DFT results

bare cubic TaN(100), distorted, reaction HfCl3* → HfCl2* + Cl* (further dissociation; following HfCl4 → HfCl3* + Cl*; the grafted Hf is bonded to one N of the surface), slab model with a 1.54 nm² lateral cell / r2SCAN+rVV10 (remark: its electronic state is in doubt; the ideal slab's distortion is peculiar to this cell) / change in activation barrier due to zero-point energy: 0.00 eV / zero-point vibrational energy (ZPVE) correction to the reaction energy: 0.01 eV